First-principles data

r²SCAN on r²SCAN+rVV10 geometries predicts that a surface Ru atom (bonded to 9 Ru, and to Si of the adsorbate; 1.2 Å below the adsorbate-free surface's top heavy atom) beside intact adsorbed SiCl2 on Ru(0001), with a quarter layer of O in hcp hollows (2×2) (coverage 0.99 per nm²) (remark: a bond of the surface opens) has a Q_Bader of Ru (ground state) of -0.33 e and a Ru Bader charge (core-hole state, incl. hole charge) of -0.63 e.